Computed values

Task: estimate the MACE-MPA-0 (machine-learned potential) result for the CaNiRuGe2(1 0 0) surface (No. 119) (thickness t = 8.0 Å).
Answer: surface energy σ 1.32 J/m2

Q: What does r2SCAN+D4 give for the Cu2O(1 0 0) surface (No. 63) (thickness t = 7.4 Å)?
A: The surface energy σ is 0.70 J/m2.

Q: What does HSE give for the (100) surface of V2PtSi2 (P4/mbm) (12.4 Å film) (remark: doubtful: it includes the strain energy of another functional's geometry)?
A: The surface energy σ is 1.36 J/m2.

Q: What does N12 give for the (10-10) surface of Hf3Co2Au3 (P-62m) (6.0 Å film) (remark: doubtful: it includes the strain energy of another functional's geometry)?
A: The surface energy σ is 2.41 J/m2.